First-principles data

Q: What does HSE06 hybrid DFT give for ordered TiSnTe1.5S0.5Se2 in P1 (+1.2% shear, axes [010] and [001])?
A: The average distance from each atom to its closest neighbor is 2.441 angstrom, the distance from sulfur to the closest atom in its first coordination shell is 2.262 angstrom and the distance from S to its farthest first-shell neighbor is 2.428 angstrom.

Task: estimate the r2SCAN meta-GGA result for CoSi (cobalt monosilicide) in C2/m (constrained to the PtSi lattice).
Answer: average distance from each atom to its closest neighbor 2.324 angstrom and avg. NN distance at the Co site (4 neighbors) 2.359 angstrom

Task: estimate the r2SCAN meta-GGA result for ZrNbN2 (zirconium niobium nitride) in P4/mmm (+3.38% shear, axes [110] and [001]).
Answer: average distance from each atom to its closest neighbor 2.248 angstrom, distance from nitrogen to the closest atom in its first coordination shell 2.248 angstrom and distance from N to its farthest first-shell neighbor 2.252 angstrom

Task: estimate the DFT (PBEsol) result for IrPt2Ag intermetallic in Pmmm (constrained to the IrPt2Cu lattice).
Answer: average distance from each atom to its closest neighbor 2.650 angstrom and avg. NN distance at the Ag site (12 neighbors) 2.716 angstrom

Q: What does DFT (PBEsol) give for rhombohedral Ca3SiO5 in R3m (-3.6% biaxial strain in the (10-10) plane, other dimensions held)?
A: The average distance from each atom to its closest neighbor is 1.911 angstrom, the distance from calcium to the closest atom in its first coordination shell is 2.235 angstrom and the distance from Ca to its farthest first-shell neighbor is 2.443 angstrom.

Q: What does r2SCAN meta-GGA give for AgLaYAl intermetallic in F-43m (constrained to the MgLaYAl lattice)?
A: The average distance from each atom to its closest neighbor is 3.277 angstrom and the avg. NN distance at the Ag site (8 neighbors) is 3.277 angstrom.

Q: What does DFT (PBEsol) give for Zr2TiAg intermetallic in P4/mmm (constrained to the Zr2TiCu lattice)?
A: The average distance from each atom to its closest neighbor is 2.889 angstrom and the avg. NN distance at the Ag site (12 neighbors) is 2.972 angstrom.

Task: estimate the r2SCAN meta-GGA result for ordered In0.5Ga0.5BN2 in I-42m (+1.6% (110) biaxial strain, out-of-plane dimension fixed).
Answer: average distance from each atom to its closest neighbor 1.765 angstrom, distance from gallium to the closest atom in its first coordination shell 1.957 angstrom and distance from Ga to its farthest first-shell neighbor 1.967 angstrom